Computed values

compound, system, method, remark, "change in the mean binding-energy difference O 1s less Zn 2p (relative to crystalline ZnO, highest of 4 quenched samples) [eV]", 1σ of Δ⟨EB(O 1s) − EB(Zn 2p)⟩ over 4 quenched samples [eV]
amorphous In-Zn oxide (In:Zn = 1:1), defect-free, LAK ΔSCF on r2SCAN geometries, such values missed their lab check; a learned potential made the glass, -0.44, 0.06